Within rev-vdW-DF2, the band of the Si-O stretch of OH bonded to Si (mixed with the motion of the slab's own bonds; the lower in wavenumber of 2 such; one mode per cell) at the reacting site before the step O-H* + Si2Cl6 → O-Si(SiCl3)Cl2* + HCl (SiCl3 = trichlorosilyl) on amorphous SiO2 with 4.1 OH per nm² (1.5 nm² cell) (remark: not checked against measurements; one small patch, and a learned potential made the glass; less sure, as it couples to atoms that were held) is found to have an absolute IR intensity A per cell (E-field perpendicular to the surface) of 1.5 km/mol.

Within r²SCAN+rVV10//rev-vdW-DF2, the reaction Rh(chd)* → Rh* + chd* on Rh(211) (chd: 1,3-cyclohexadiene) (remark: the same calculation in rev-vdW-DF2 missed its lab check; the slab's lower magnetic state isn't used) is found to have an intrinsic activation energy of the surface step, from the adsorbed reactant of 0.71 eV.

one HCl molecule on free-standing monolayer h-BN with a ten-atom hole (two fused rings) whose 8 rim atoms each carry one H (the relaxed defect's two sides differ, and one is called the upper, in its physisorption well on the upper side) was studied in r²SCAN+rVV10, where its maximum displacement magnitude u_max among sheet atoms equals 0.41 Å and its net spin moment equals 0.00 μB.

An O atom (bonded to 1 In and 3 Zn; 2.82 Å from the defect) at interstitial H (charge -1; as H on metal; nearest metals Zn at 1.7 Å, Zn at 1.8 Å, In at 2.2 Å, Zn at 3.3 Å and Zn at 3.3 Å) in amorphous oxide of In and Zn in the atomic ratio 1:1 was studied in r²SCAN (remark: such values missed their lab check; a learned potential made the glass; usually not the lowest form at this charge; includes a lasting rearrangement of the glass), where its ¹⁷O quadrupolar coupling constant C_Q equals 1.82 MHz and its quadrupolar asymmetry parameter ηQ equals 0.78.

Within rev-vdW-DF2//r²SCAN+rVV10, the reaction Hf(NMe2)4 → Hf(NMe2)3* + NMe2* (Hf(NMe2)4 = tetrakis(dimethylamido)hafnium) at a full inhibitor layer of methoxytrimethylsilane (bound by SiMe3(OMe) → SiC4H11O* + ½ H2; 2.5 per nm²) on clean (0001) facet of Ru (1.57 nm² supercell) (remark: not checked against measurements; from a constrained structure, not a true saddle; the inhibitors move aside, over an unknown barrier) is found to have a ΔETS (vs. separated reactants) of 0.89 eV, an activation energy Ea referenced to the adsorbed state of 1.49 eV and a transition-state energy difference between the inhibited and uninhibited surfaces (inhibited − uninhibited, each at its best site) of 3.45 eV.

A substitutional Hf atom in cubic carbon (No. 227) (charge 0, atom: C with 4 C at 1.53 to 1.59 Å and 1 Hf at 2.59 Å, 2.6 Å from the defect) was studied in HSE06 ΔSCF on r²SCAN geometries (remark: such values missed their lab check), where its EB(C 1s) − EB(C 1s, perfect crystal) equals 0.57 eV.

Within B2GP-PLYP-D3(BJ)//ωB97X-D3(BJ), the AlI⁺ + Br + 2e⁻ channel in electron ionization of gaseous AlBrI (remark: not checked against measurements) is found to have a 0 K thermochemical limit for the reaction of 11.04 eV.

Within CCSD(T)//ωB97X-D3(BJ), the gas-phase ion-pair formation e⁻ + RhMe(CO) → Rh(CO)⁺ + CH3⁻ + e⁻ (remark: not checked against measurements; some of this molecule's thresholds have a large triples correction) is found to have a 0 K thermochemical limit for the reaction of 10.21 eV.

the aqueous cleavage of the Si-N bond of Si(NH2)(OH)2-NH2 (a cluster model of silicon nitride) by HF with H3O⁺ (3 further explicit waters, etchant at 1 mol/L, its parts already together, an alternative to the lowest path found, associative path) was studied in ωB97M-V/C-PCM//B3LYP-D4 (remark: this method missed its lab check; ωB97M-V's Si-N barriers are far below those from measured etch rates), where its ΔG‡ at 25 °C (maximum rise in G from the reactants or any prior minimum) equals 47.2 kJ/mol.

Within HSE06 on r²SCAN geometries, an O atom (bonded to 2 In and 2 Ga; to 1 In and 2 Ga without the defect; 2.58 Å from the defect) at an O vacancy holding one H (charge -1; as H on metal; the missing O was bonded to 3 In and 1 Ga; nearest metals In at 1.7 Å, Ga at 2.2 Å, In at 2.2 Å, Ga at 2.5 Å and Ga at 3.5 Å) in amorphous oxide of In and Ga in the atomic ratio 2:1 (remark: such values missed their lab check; a learned potential made the glass; metals trap two of the electrons, and in HSE06 such forms are almost never as stable as charge +1; the sign means little, as η is near 1) is found to have a ¹⁷O quadrupolar coupling constant C_Q of 2.41 MHz.

A Ga atom (bonded to 4 O at 1.83 to 1.89 Å) (the lower in coupling of 2 such) in amorphous oxide with a metal composition of In:Ga:Zn = 3:1:1 (pristine, quenched model 1) was studied in LAK on r²SCAN geometries (remark: such values missed their lab check; a learned potential made the glass), where its C_Q (e²qQ/h) of ⁷¹Ga equals 15.9 MHz.

Within RPBE on r²SCAN geometries, the antiphase boundary with (110) as its boundary plane in cubic RuGa (No. 221) (R = 1/2[1-11], after in-plane sliding away from the ideal structure) (remark: the same calculation in r2SCAN missed its lab check) is found to have a planar fault energy of 271 mJ/m².

Within rev-vdW-DF2 with HSE06 band edges, a B substitutional on O in LiNbO3-type lithium tantalate (using elemental reference phases for the atomic chemical potentials) (remark: an unsure finite-size correction; not checked against measurements) is found to have a defect formation energy at mid-gap of 1.47 eV and a q minimizing the formation energy E_f(q) at EF = Eg/2 above the VBM of 5 e.

the gas-phase dissociation SiCl2I → SiCl2 + I was studied in r²SCAN-D4//ωB97X-D3(BJ) (remark: not checked against measurements), where its dissociation energy at 0 K equals 1.70 eV.

Within HSE06-D3(BJ)//r²SCAN+rVV10, the etch step (*Ge)(*Si)(*SiCl)GeCl + HCl(g) → (*Si)(*SiCl)GeCl2 + *GeH (HCl breaking the Ge-Ge back bond) on Si0.5Ge0.5(100)-2×1 with one Cl saturating the dangling bond of each dimer atom (at the Ge that starts bonded to Cl at 2.16, Si at 2.40, Si at 2.47 and Ge at 2.44 Å, whose 2.44 Å bond breaks, 1.22 nm² cell) (remark: its k-points omit Γ, so the gap may be too wide; one random arrangement of the alloy) is found to have a theoretical band gap of the thin slab before the reaction step, including surface states of 1.89 eV, a HOMO level of the slab before the etch step (E_vac = 0) of -6.61 eV, a vacuum-referenced lowest unoccupied eigenvalue of the slab prior to the step of -4.72 eV, a theoretical thin-slab band gap including surface states at the transition state of 1.48 eV and a theoretical thin-slab band gap including surface states with the products adsorbed of 1.97 eV.

An isolated 1.11 nm thick (0001) slab of hexagonal molybdenum phosphide (No. 187) (7 atomic planes, top and bottom surfaces terminated by phosphorus) was studied in r²SCAN (remark: this method missed its lab check on elements' work functions), where its work function Φ equals 5.61 eV.

Within r²SCAN+rVV10, an F atom (bonded to Mo; F-Mo 1.85 Å; one of 2 alike) of intact adsorbed MoF6 on TiN(111), with a full layer of O in the places of the next N, and H on one O in three (coverage 1.08 per nm²) (remark: an idealized termination; may be in another magnetic state; a bond of the surface opens) is found to have a height relative to the topmost heavy atom of the surface before adsorption of 4.7 Å.

Within ωB97M-V//ωB97X-D3(BJ), the gas-phase dissociative ionization e⁻ + SrMe → Sr + CH3⁺ + 2 e⁻ (remark: not checked against measurements) is found to have a 0 K thermochemical limit for the reaction of 11.07 eV.

Within r²SCAN+rVV10, a coherent epitaxial Fe film on Rh(111) is found to have a minor principal misfit strain against its own bcc (110) (+ tensile, − compressive) of -6.2 %, a higher principal in-plane strain of the film from lattice mismatch, relative to its own bcc (110) (tensile > 0) of 14.9 % and an epitaxial strain relative to fcc (111) at the same volume per atom (positive = tensile) of 5.3 %.

Within r²SCAN+rVV10, the reaction [C4H9S]* + MoCl5 → Cl* + [C4H9S]MoCl4 at a full inhibitor layer of butanethiol (bound by BuSH + OH* → C4H9S* + H2O; 3.1 per nm²) on amorphous Ta2O5 with 4.7 OH/nm² (1.27 nm² supercell) (remark: not checked against measurements; a higher saddle may lie on the way; from a constrained structure, not a true saddle; one patch of a glass that a learned potential made; other bonds change too; the products lie above the transition state; the slab has a lower form) is found to have a ΔETS (vs. separated reactants) of -1.20 eV.

Within r²SCAN on HSE06 geometries, the O–vacancy complex (O_N–V_Al) in aluminum nitride (charge 0, spin 1, about Cs symmetry, nucleus: O with 3 Al at 1.82 Å, part of the defect, 3.55 Å from the atom with the most spin) is found to have a ¹⁷O quadrupole coupling constant of 3.26 MHz and an integrated spin magnetization in the atom's Voronoi volume of -0.001 electrons.

an O vacancy near the interface of amorphous SiO2 on amorphous InGaZnO4 (model 2) (2.1 Å into the amorphous InGaZnO4 from interface 2, at a site bonded to 1 Ga + 2 In + 1 Zn, Fermi level at the VBM of amorphous InGaZnO4, against O2 molecules) was studied in HISS (remark: one site in one model; a charge may be bound only by the small cell; not checked against measurements), where its ΔEf, charge state +1 equals 1.87 eV.

Within rev-vdW-DF2//r²SCAN+rVV10, atomic O adsorbed on hydroxylated bixbyite Y2O3(111), with 3.1 bridging OH per nm² (at an adsorbate coverage of 0.52 per square nanometre) (remark: not checked against measurements; a bond of the surface opens) is found to have an E_ads (negative for stable adsorption) of -3.28 eV and a binding energy relative to ½ O2 (negative = more stable than ½ O2) of -0.20 eV.

Within transition-state theory on ωB97M-V//r²SCAN+rVV10, the reaction [C5H7O2]* + Ru(tmm)(CO)3 → [C5H7O2]Ru(tmm)(CO)2* + CO (Ru(tmm)(CO)3 = tricarbonyl(trimethylenemethane)ruthenium) at a full inhibitor layer of acetylacetone (enol) (bound by Hacac + OH* → C5H7O2* + H2O; 3.3 per nm²) on amorphous HfO2 with 6.7 OH/nm² (1.19 nm² supercell, gas pressure 10 Pa) (remark: not checked against measurements; one patch of a glass that a learned potential made; with estimated vibrations) is found to have a log10(net TOF / s⁻¹) at 150 °C, without competing reactions of -19.6, a log10(net TOF / s⁻¹) at 250 °C, without competing reactions of -16.0 and a log10(net TOF / s⁻¹) at 350 °C, without competing reactions of -13.5.